Computed values

Task: estimate the r2SCAN+rVV10 result for InTlTeSe₄ (space group #82).
Answer: bulk modulus B_0 24 GPa

Task: estimate the r2SCAN result for Ca2SnGeS4 (space group Cm).
Answer: atomic volume 23.6 Å³ per atom